First-principles data

amorphous InGaZnO4 (cooled at 270 K/ps), O atom (bonded to 1 In, 1 Ga and 2 Zn; 3.58 Å from the defect) at an O vacancy (charge 0; the missing O was bonded to 1 In, 1 Ga and 2 Zn; nearest metals Ga at 1.7 Å, In at 1.8 Å, Zn at 2.5 Å, Zn at 2.6 Å and Ga at 3.4 Å)
functional: r2SCAN
remark: not checked against measurements; a learned potential made the glass; with the core hole its sign may differ
initial-state chemical shift of the O 1s binding energy from its mean in the defect-free film: 0.38 eV
initial-state O 1s core-level binding energy shift relative to the same atom in the defect-free structure: 0.10 eV